GeS, neutral S vacancy in a sheet, 32-atom cell, Ge-rich; HSE06; formation energy 2.03 eV
Ru4Ga intermetallic (I4/m); PBEsol+DMFT; largest lasting moment of a d shell in the paramagnet 0.204 μB; largest instantaneous moment of a d shell 1.584 μB; mass enhancement of the quasiparticles 1.269
V2ZnN (R-3m), neutral N vacancy, 28-atom cell, from the pure elements; LDA (remark: doubtful: it includes the strain energy of another functional's geometry); formation energy 4.00 eV
Mg3Se2Te (Cm); PBEsol; bulk modulus 43 GPa
YZrP2 (R-3m), neutral P interstitial, 28-atom cell; HSE06; density of states within about 0.4 eV of the Fermi level 0.301 states/eV per atom
V4Mo intermetallic (R-3m), (0001) surface plane, t_film = 8.7 Å; LDA; work function 4.02 eV
V2MoCr (P4/mmm), neutral V vacancy, 32-atom cell, from the pure elements; N12 (remark: doubtful: it includes the strain energy of another functional's geometry); formation energy 3.59 eV
Mo2ZrSe4Te2 (Cm), atomically thin sheet, 2L; vdW-DF3-opt1; density of states within about 0.2 eV of the Fermi level 0.493 states/eV per atom